PBE+D3(BJ) predicts that monoclinic Ga3Al3Sb2P4 (space group Cm, no. 8) (remark: doubtful: it includes the strain energy of another functional's geometry) has a formation energy per atom of -0.3 eV per atom.

PET-OMat-S (machine-learned potential) predicts that a 2D sheet of rhombohedral PbSiCTe (space group R3m, no. 160) (1-layer slab) (remark: doubtful: it includes the strain energy of another functional's geometry) has a formation energy per atom of 0.6 eV per atom.

DFT-PBEsol predicts that monoclinic In3Al3AsP5 (space group Cm, no. 8) has a formation energy per atom of -0.4 eV per atom.

SevenNet-l3i5 (machine-learned potential) gives triclinic SnGe2Te2Se (space group P1, no. 1) a formation energy per atom of -0.2 eV per atom.

DFT (LDA) predicts that TlBi (space group F-43m) (remark: doubtful: it includes the strain energy of another functional's geometry) has a formation energy per atom of 0.3 eV per atom.

PBEsol+D3(BJ) predicts that wurtzite GaP has a formation energy per atom of -0.3 eV per atom. Experiment gives GaP (sphalerite, F-43m) a formation enthalpy of -24.4 kcal/mol (298 K, dissociation pressure).

DFT-r2SCAN gives orthorhombic ordered PdGe0.5Si0.5 (space group Pmc2_1, no. 26) a formation energy per atom of -0.5 eV per atom.

DFT-r2SCAN predicts that KNaAl2Te4 (space group I422) has a formation energy per atom of -0.9 eV per atom.

PET-OMat-S+D3(BJ) (machine-learned potential) gives a 2D sheet of monoclinic BiSbSeTe2 (space group C2/m, no. 12) (1-layer slab) a formation energy per atom of -0.2 eV per atom.

DFT-r2SCAN predicts that monoclinic ordered Ta1.5Nb1.5C2N (space group Pm, no. 6) has a formation energy per atom of -0.6 eV per atom.

DFT-PBEsol gives hexagonal W6MoN7 (space group P-6m2, no. 187) a formation energy per atom of -0.3 eV per atom.

WC gives orthorhombic ordered Sn0.25Ge0.25Si0.5O2 (space group Immm, no. 71) (remark: doubtful: it includes the strain energy of another functional's geometry) a formation energy per atom of -2.1 eV per atom.

DFT-r2SCAN predicts that rhombohedral Cs4Au7Sn2 (space group R-3m, no. 166) has a formation energy per atom of -0.4 eV per atom.

DFT-PBEsol gives orthorhombic MoMnCo2P2 (space group Pmn2_1, no. 31) a formation energy per atom of -0.7 eV per atom.

RPBE gives antifluorite Be2B (remark: doubtful: it includes the strain energy of another functional's geometry) a formation energy per atom of 0.1 eV per atom. Measurements on it find a formation enthalpy of -16.7 kcal/mol (298 K).

r2SCAN+D3(BJ) gives a 2D sheet of monoclinic BiSbTe3 (space group P2_1/m, no. 11) (1-layer slab) a formation energy per atom of -0.1 eV per atom.

DFT-PBEsol predicts that a 2D sheet of monoclinic ordered MoSe0.5Te1.5 (space group Pm, no. 6) (1-layer slab) (remark: doubtful: it includes the strain energy of another functional's geometry) has a formation energy per atom of -0.3 eV per atom.

PET-OMat-S (machine-learned potential) gives a 2D sheet of tetragonal Pt3Te2 (space group I4/mmm, no. 139) (1-layer slab) (remark: doubtful: it includes the strain energy of another functional's geometry) a formation energy per atom of -0.1 eV per atom.

PBE+D3(BJ) gives monoclinic Ta3ReS4Te4 (space group Pm, no. 6) a formation energy per atom of -0.7 eV per atom.

PET-MAD-S 1.6 (machine-learned potential) gives hexagonal WMo6C7 (space group P-6m2, no. 187) a formation energy per atom of -0.2 eV per atom.

PBE+D3(BJ) gives monoclinic HfPtSSe3 (space group Pm, no. 6) a formation energy per atom of -0.8 eV per atom.

SCAN predicts that Hf5SnC6 (space group P-62m) (remark: doubtful: it includes the strain energy of another functional's geometry) has a formation energy per atom of -0.5 eV per atom.

DFT-PBE predicts that NiCuAlIn (space group I4/mmm) has a formation energy per atom of -0.1 eV per atom.

DFT-PBEsol predicts that monoclinic GaAl5As5P (space group Pm, no. 6) (remark: doubtful: it includes the strain energy of another functional's geometry) has a formation energy per atom of -0.4 eV per atom.